We ran r2SCAN on BiVO4 [C2] and found that its E_above_hull is 51 meV atom⁻¹, its cohesive energy of the solid is 5.12 eV per atom, its calculated density is 5.80 g/cm³ and its ΔH$_f$ (incl. SOC) is -1.984 eV per atom. As measured, BiVO4 (pucherite, Pbcn) has a density of 6.63 g/cm³ (calculated from unit cell, X-ray).

When ScMg$_2$Cu$_3$ [P4/mmm] is calculated with r2SCAN, the Mg NQCC (absolute value) is 0.919 MHz and the highest ν$_{NQR}$(Mg) is 0.276 MHz.

We ran r2SCAN shifted to the HSE06 gap on K$_3$Tl$_3$OsO$_8$ [C2/m] and found that its n$_c$(589 nm) is 1.22, its refractive index at 589 nm for light polarized along b is 1.67 and its index of refraction for 589 nm light polarized perpendicular to the bc-plane is 2.12.

When CrZnAl$_2$ [I4/mmm] is calculated with r2SCAN, the optical absorption per unit volume of a small spherical particle in water between 400 and 700 nm is 8.9 μm²/μm³ and the optical absorption per unit volume of a small spherical particle in water between 700 and 1350 nm is 4.7 μm²/μm³.